bixbyite In2O3 in Ia-3, Al on In's site next to N on O's site, in its lowest form at each charge / HSE06 (remark: the supercell may bias an open shell's anisotropy; a charge isn't stable at this strain; not checked against measurements) / defect level E(+2/+1) − Ev, hydrostatic strain with ΔV/V₀ = +1.5% 2.011 eV / Ev-referenced +2/+1 charge-state transition energy at +2% biaxial strain in the (001) plane, most favourable orientation 2.050 eV
InGaZnO4 in P2/m, vacancy of O next to a vacancy of O, with its cations ordered, in its lowest form at each charge / HSE06 (remark: its two charges lie on unlike sites or axes; a charge isn't stable at this strain; not checked against measurements) / defect level E(+2/0) − Ev, hydrostatic strain with ΔV/V₀ = +1.5% 3.088 eV / (+2/0) charge transition level above the VBM at +2% biaxial strain in the (001) plane 2.980 eV / defect level E(+2/0) − Ev, uniaxially stressed along [100] to +1% strain 3.013 eV
anatase titania, titanium-site bismuth (Bi_Ti), in its lowest form at each charge / HSE06 (remark: an unsure charge correction; not checked against measurements) / defect level E(+1/-1) − Ev, hydrostatic strain with ΔV/V₀ = +1.5% 2.603 eV / (+1/-1) charge transition level above the VBM at +2% biaxial strain in the (001) plane 2.567 eV / defect level E(+1/-1) − Ev, uniaxially stressed along [100] to +1% strain 2.664 eV
monoclinic zirconium dioxide in P21/c, oxygen-site carbon neighboring oxygen-site carbon (C_O–C_O), in its lowest form at each charge / HSE06 (remark: the supercell may bias an open shell's anisotropy; a charge isn't stable at this strain; not checked against measurements) / defect level E(+2/+1) − Ev, hydrostatic strain with ΔV/V₀ = +1.5% 3.575 eV